We ran PBE on the (100) surface of Ta2O5 (Pmmn) (9.7 Å film) and found that its IP is 6.1 eV.